DFT results

GaAl2BAs4 (space group Cm), +2.4% uniaxial strain along [100]; LDA; hole conductivity effective mass (directional harmonic mean): 0.184 m₀; E(ε) − E(0): 4.589 meV atom⁻¹; uniaxial stress (tension positive): 3.096 GPa
Be12Ni (space group I4/mmm); PBEsol (remark: doubtful: the average over energy may be far from the value at the Fermi level itself, and can even change the other way); electronic DOS in a window of about ±0.4 eV centered on the Fermi energy: 0.178 states/eV per atom
Sn2CSe6 (space group C222); RPBE (remark: doubtful: it includes the strain energy of another functional's geometry); formation enthalpy: 0.24 eV atom⁻¹
ordered Si0.5Ge0.5 (space group Pmma), under uniaxial strain of +2.4% in the [001] direction; GFN1-xTB (tight binding); E(ε) − E(0): 3.227 meV atom⁻¹; uniaxial stress (tension positive): 1.904 GPa
ordered In0.25Ga0.75S (space group P3m1); GW (G0W0 from PBE); computed lowest direct bandgap: 2.326 eV
Li4SrN2 (space group I4_1/amd), (001) in-plane biaxial strain of -0.5%; PET-MAD-S 1.6+D3(BJ) (machine-learned potential); E(ε) − E(0): 0.273 meV atom⁻¹; average in-plane stress (tensile positive): -0.670 GPa
TiOsSb (space group P31m); MACE-MPA-0 (machine-learned potential); formation enthalpy: -0.17 eV atom⁻¹
CuSnAl4O8 (space group C2/m); SevenNet-l3i5 (machine-learned potential); mean atomic volume: 10.6 Å³ per atom
yttrium orthoferrite (space group P6_3/mmc), moments aligned ferromagnetically; PBEsol; computed band-gap energy: 0.00 eV; vs observed: YFeO3 (Pnma): band gap 2.58 eV
Li2TaAsO6 (space group R3); PBEsol; hole conductivity effective mass (directional harmonic mean): 2.708 m₀
LiBaAs (space group P-6m2); MS2; mean atomic volume: 27.0 Å³ per atom
La2ScYO6 (space group P4/mmm); PBEsol; average electron effective mass: 0.71 m₀